compound, symmetry, functional, result
orthorhombic BiAgF₄, Pmn2₁, AM05, calculated bandgap 2.14 eV
monoclinic CdSbS₂Cl, C2/m, HSE12, lowest optical phonon frequency at Γ (imaginary shown as negative) 39.54 cm-1